First-principles data

Compound; Space group; Case; Method; Remark; Result
rhombohedral Ca₂Cu₃As; R-3m; -; PET-OMat-S (machine-learned potential); -; "shear modulus (Hill average) 27.66 GPa; Young's modulus (Hill average) 72.01 GPa; elastic constant C11 119.4 GPa; elastic constant C12 41.54 GPa; elastic constant C13 47.01 GPa; elastic constant C33 61.97 GPa"
D019 MoCo3; P63/mmc; -0.5% biaxial strain in the (0001) plane; PET-OMat-S (machine-learned potential); -; "energy relative to the unstrained cell 0.850 meV/atom; mean in-plane stress, positive in tension -2.447 GPa"
Sr2SnO4; P42/ncm; +3.6% biaxial strain in the (001) plane, other dimensions held; rigid-ion Morse (force field); doubtful; "energy relative to the unstrained cell 27.56 meV/atom; mean in-plane stress, positive in tension 7.289 GPa"
NbCo4Ge5; P4/mmm; -; r2SCAN; -; calculated band gap 0.0 eV